| Compound | Symmetry | System | Functional | Result |
|---|---|---|---|---|
| (1 1 0) Ba₂Zr₃O₈ surface | C2/m | d_slab = 17.2 Å | LDA | calculated Eg (direct) 3.818 eV |
| MgGaAlO4 | Cm | Zn substituting for Al (6-fold site), 1 in 8 | PBEsol | net magnetic moment of the simulation cell (spin only) 1 μ_B; maximum spin magnetic moment on a single atom 0.216 μ_B |
| Ag₄Al₇ | P1 | - | PBEsol | near-Fermi-level density of states (DOS, window half-width ≈ 0.4 eV) 0.316 states/eV per atom |
| (0 1 0) WMo₂Ge₆ surface | Immm | d_slab = 8.2 Å | r²SCAN | vacuum work function 4.5 eV |